When orthorhombic CsCuSe$_{4}$ [P2$_{1}$2$_{1}$2$_{1}$] is calculated with DD-r2SCANH, the theoretical widest gap near the Fermi level is 1.495 eV and the theoretical gap between filled and empty levels is 1.495 eV.